Simulation summary

- EtI adsorbed on bare Ru(0001), molecularly adsorbed at 0.99 per nm²: vdW-DF2 (remark: the same calculation in r2SCAN+rVV10 missed its lab check; at best metastable, as a reacted form is lower in r2SCAN+rVV10) adsorption energy, negative when adsorption is favourable -0.81 eV
- gas-phase reaction Ag(OMe) → AgH + HCHO: ωB97M(2)//PBE0-D3(BJ) (remark: not checked against measurements) H<sub>TS</sub> − H<sub>reactants</sub> at 298 K, single step 113.9 kJ/mol
- Ti interstitial inside the layer of free-standing monolayer 1T-PtSe<sub>2</sub>: rev-vdW-DF2 stable charge state at midgap Fermi level 0.00 e
- H/Si<sub>0.5</sub>Ge<sub>0.5</sub>(100)-(2×1) with two H per dimer, one on each atom, surface Si atom (bonded to H, Si and Ge, and to O of the adsorbate; level with the adsorbate-free surface's top heavy atom) beside reacted AlMe2(OiPr) (inserted into a surface Ge-Si bond), surface concentration Γ = 0.82 nm⁻²: r²SCAN ΔSCF on r²SCAN+rVV10 geometries (remark: its lab check passed, but had no case like this; one random arrangement of the alloy; other products may be lower) Si 2p3/2 core ionization energy (relative to the vacuum level of the surface with no adsorbate, calibrated using one experimental peak) 105.30 eV, silicon 2p3/2 core-electron binding energy shift (ΔCEBE) from the same level in the substrate 1.34 eV, initial-state component of the Si 2p3/2 binding energy shift with respect to the substrate line 0.81 eV, final-state (screening) contribution to the Si 2p3/2 binding energy shift from the substrate line 0.53 eV
- silyl-transfer reaction MoO<sub>2</sub>I<sub>2</sub> + Si<sub>2</sub>H<sub>6</sub> → MoO<sub>2</sub>(SiH<sub>3</sub>)I + SiH<sub>3</sub>I in the gas phase: ωB97X-D3(BJ) reacting Mo-I bond length in reactant 1 2.57 angstrom, Mayer bond index for the Mo-I bond that reacts in the first reactant 1.12, q<sub>Hirshfeld</sub>(Mo) in the first reactant 0.75 e, interatomic distance of the second reactant's Si–Si bond involved in the reaction 2.33 angstrom, bond order (Mayer) of the second reactant's Si-Si bond involved in the reaction 0.95, Hirshfeld charge of the reacting Si atom in the second reactant 0.2 e
- interstitial O in amorphous In-Ga oxide (In:Ga = 2:1), at a site where it rests at charge 0 as a peroxide ion, with O bonded to Ga at 1.98 Å, In at 2.30 Å, In at 2.32 Å, and O bonded to Ga at 2.13 Å, In at 2.13 Å: HSE06 (relaxed in HSE06) (remark: a learned potential made the glass; not checked against measurements, and a related check on crystals missed; the RPA puts such levels lower in energy; one site in one model) (0/2−) thermodynamic transition level below the conduction band edge 0.93 eV
- AsGa (F-43m), interstitial helium at a (110) antiphase domain boundary, translated along the interface relative to the ideal geometry, total charge 0: PBEsol on rescaled r²SCAN geometries (VASP) (remark: not checked against measurements) defect–fault interaction energy at the energetically preferred fault site, negative if attractive 0.006 eV, minimum segregation energy among sites near the fault, negative if attractive -0.016 eV
- amorphous Al2O3 with 7.2 OH per nm², reaction Si(nPr)Cl3 → SiC3H7Cl2* + Cl* (Si(nPr)Cl3 = trichloro(propyl)silane), 1.11 nm² cell, gas at 10 Pa: transition-state theory on HSE06-D3(BJ)//r²SCAN+rVV10 (remark: r2SCAN+rVV10 missed its lab check on sticking probabilities; includes a surface proton's move; one patch of a glass that a learned potential made; the slab has a lower form; with estimated vibrations) log10 of the surface reaction rate constant relative to the adsorbed state, k in s⁻¹, T = 250 °C 7.5
- second transition state in the aqueous cleavage of the In-O bond of [In(OH)3-OSi(OH)3]⁻ (a cluster model of a silicate of In) by HF with H3O⁺, 3 further explicit waters, etchant at 1 mol/L, its parts already together, a path on which the metal first binds the new group; at this point: 2 H transfers: ωB97M-V/SMD//B3LYP-D4 WBI of the In–O bond to the leaving group 0.30, IAO partial charge of the central In 1.59 e, q<sub>IAO</sub>(leaving O) -0.98 e
- pseudomorphic Pb on Nb(100): r²SCAN+rVV10 in-plane biaxial strain relative to the film's own bulk fcc (100) (positive = tensile) -6.0 %
- neon–lutetium neutral-atom pair in isolation, state: lowest found, energy reference: free atoms: scalar-relativistic LDA (remark: not checked against measurements) interaction energy at a separation of 1.2 Å 30.61 eV, interaction energy at a separation of 1.3 Å 19.62 eV, interaction energy at a separation of 1.4 Å 12.45 eV, interaction energy at a separation of 1.5 Å 7.849 eV, interaction energy at a separation of 1.6 Å 4.934 eV, interaction energy at a separation of 1.8 Å 1.983 eV
- Ge–Si bond cleavage in GeH(OH)<sub>2</sub>-SiH<sub>3</sub> (a cluster model of SiGe) by F⁻ in aqueous solution, extra explicit waters: 3, etchant: 1 M, mechanism: associative: DLPNO-CCSD(T)/CBS//B3LYP-D4 plus ωB97M-V/SMD solvation (remark: this method missed its lab check; ωB97M-V's barriers for Ge and SiGe are far above those from measured etch rates) maximum Gibbs energy rise from the reactants or any minimum to a later transition state at 25 °C 143.1 kJ/mol, per-bond log10 TST rate (rate in s⁻¹) for 1 M etchant at T = 25 °C -12.3